DFT results

| crystal | system | functional | remark | C_Q(⁷¹Ga) [MHz] |
|---|---|---|---|---|
| amorphous InGaZnO4 of low density (5.53 g/cm³) | Ga atom (bonded to 4 O at 1.80 to 1.89 Å) (the lower in coupling of 2 such), defect-free, quenched sample 5 | HSE06 on r2SCAN geometries | such values missed their lab check; a learned potential made the glass | 21.5 |